1. Y2SiSe in I41/amd, (101) surface, 10.3 Å film: DFT-r2SCAN workfunction 3.34 eV
2. CaCu4Zn4 (100) in No. 87, slab thickness = 8.2 Å: DFT-PBEsol (remark: doubtful: the cells may differ in a second way, such as a distortion that only some of them made, so their differences needn't come from the stated change) workfunction 3.80 eV
3. Y2RuNi (110) in No. 123, slab thickness = 11.9 Å: v2-sregTM workfunction 3.61 eV
4. Ga6Se5S, Bi substituting for Se (site 4 of 5) in a sheet, 1 in 15: EV93 (remark: doubtful) workfunction 5.20 eV
5. Ti2NbCN2 in I4mm, (100) surface, 4.6 Å film: DFT-r2SCAN workfunction 3.47 eV
6. CaNiIn2 (001) in No. 63, slab thickness = 11.3 Å: DFT-HSE06 workfunction 4.08 eV
7. ZrGaSe (100) in No. 129, slab thickness = 3.7 Å: DFT-HSE06 workfunction 4.55 eV
8. WIrRh (010) in No. 11, slab thickness = 10.8 Å: DFT-PBEsol workfunction 5.18 eV
9. TaMo8 (110) in No. 139, slab thickness = 6.7 Å: DFT-PBEsol workfunction 4.78 eV
10. Sc4AsSe4 (110) in No. 87, slab thickness = 6.0 Å: DFT (LDA) workfunction 4.11 eV
11. Zr2Pt3Si4 in Cmce, (110) surface, 10.1 Å film: DFT (LDA) workfunction 4.62 eV
12. Ta8Zn, (110) surface slab, ≈14 Å thick, Ta → Ti substitution at the outermost Ta sites: DFT-PBEsol workfunction 4.23 eV